Simulation summary

Formula	System	Method	Remark	Result
CH₃CH₂CH₃(ads) → CH₃CHCH₃(ads) + H(ads) on Al-terminated γ-TiAl(110)	-	r2SCAN+rVV10//rev-vdW-DF2	the same calculation in rev-vdW-DF2 missed its lab check; the slab's lower magnetic state isn't used	barrier height from the adsorbed reactant to the transition state 1.52 eV; transition-state energy referenced to the vapour-phase reactant 1.26 eV
Ti(NH₃)Br₃* dissociation into TiBr₃* and NH₃* on the N/Ti-terminated TiN(100) surface	-	rev-vdW-DF2	this method missed its lab check	barrier height from the adsorbed reactant to the transition state 0.71 eV
bond scission of adsorbed CH₃CH(CH₃)CH₃ that gives CH₃C(CH₃)CH₃* and H* on ruthenium (101̄1)	-	optB88-vdW//rev-vdW-DF2	the same calculation in rev-vdW-DF2 missed its lab check	barrier height from the adsorbed reactant to the transition state 0.75 eV; transition-state energy referenced to the vapour-phase reactant 0.11 eV
reaction RhCp(CO)2* → RhCp(CO)* + CO* on Rh(111) precovered with 3.8 NH per nm²	lateral cell area: 1.57 nm²	optB88-vdW//rev-vdW-DF2	the same calculation in rev-vdW-DF2 missed its lab check on clean surfaces' barriers	barrier height from the adsorbed reactant to the transition state 0.29 eV; transition-state energy referenced to the vapour-phase reactant -2.62 eV; ETS(covered) − ETS(clean), both relative to the gas phase 0.50 eV
the reaction CH2NH* → CH2N* + H* on Ni-terminated δ-Ni2Si(100) (axes b < a < c)	-	optB88-vdW//rev-vdW-DF2	the same calculation in rev-vdW-DF2 missed its lab check	barrier height from the adsorbed reactant to the transition state 1.29 eV; transition-state energy referenced to the vapour-phase reactant -0.19 eV
SiHF₂* → SiHF* + F* on the Si-terminated C54-TiSi₂(111) surface	-	r2SCAN+rVV10//rev-vdW-DF2	the same calculation in rev-vdW-DF2 missed its lab check	barrier height from the adsorbed reactant to the transition state 0.44 eV
bond scission of adsorbed Ir(CH₂CHCHCH₂) that gives Ir(CH₂CHCCH₂)* and H* on iridium (211)	-	optB88-vdW//rev-vdW-DF2	the same calculation in rev-vdW-DF2 missed its lab check	barrier height from the adsorbed reactant to the transition state 0.86 eV
the reaction CCHC* → CCC* + H* on Al-terminated Al3Ti(110)	-	optB88-vdW//rev-vdW-DF2	the same calculation in rev-vdW-DF2 missed its lab check	barrier height from the adsorbed reactant to the transition state 1.46 eV
elementary step CH₃C(C)CH₂* → CH₂CC* + CH₃* on the Mo/N termination of β-Mo₂N(001)	-	rev-vdW-DF2	this method missed its lab check	barrier height from the adsorbed reactant to the transition state 0.99 eV
elementary step AlH₃I* → AlH₂I* + H* at the Al/Sc-terminated (111) surface of Al₃Sc	-	RPBE//rev-vdW-DF2	a pose with a barely broken bond is lower; the saddle has no imaginary mode on a rigid slab	barrier height from the adsorbed reactant to the transition state 0.00 eV
reaction MoO(acac)2* → Mo(acac)2* + O* on Mo(321)	acac: acetylacetonate	r2SCAN+rVV10//rev-vdW-DF2	the same calculation in rev-vdW-DF2 missed its lab check	barrier height from the adsorbed reactant to the transition state 0.51 eV
reaction Si(CH3)(N(C(CH3)(NCH(CH3)2))(CH(CH3)2))* → iPr-amd* + SiCH3* on Co(0001)	iPr-amd: N,N'-diisopropylacetamidinate	RPBE//rev-vdW-DF2	-	barrier height from the adsorbed reactant to the transition state 0.43 eV
O atom transfer from adsorbed WO₂ to the Si-terminated (112) surface of tetragonal WSi₂, leaving WO*	-	optB88-vdW//rev-vdW-DF2	the same calculation in rev-vdW-DF2 missed its lab check; the surface itself rearranges	barrier height from the adsorbed reactant to the transition state 1.37 eV
decomposition CH₃C(O)CHC(CH₂)O* → CH₂C(O)CHC(CH₂)O* + H* over Si-terminated PtSi(011), indexed with b < a < c	-	optB88-vdW//rev-vdW-DF2	the same calculation in rev-vdW-DF2 missed its lab check; the barrier may be too low, as DFT didn't follow the whole path	barrier height from the adsorbed reactant to the transition state 0.67 eV
CH₂C(CH)CH₂* dissociation into CH₂CCH₂* and CH* on the Al/Rh-terminated RhAl(110) surface	-	RPBE//rev-vdW-DF2	the saddle has no imaginary mode on a rigid slab	barrier height from the adsorbed reactant to the transition state 0.85 eV
the reaction Al(N(CH3)2)(dmap)* → Al(dmap)* + N(CH3)2* on Al-terminated θ-CuAl2(001)	dmap: 1-dimethylamino-2-propoxide	r2SCAN+rVV10//rev-vdW-DF2	the same calculation in rev-vdW-DF2 missed its lab check; the saddle has no imaginary mode on a rigid slab	barrier height from the adsorbed reactant to the transition state 0.89 eV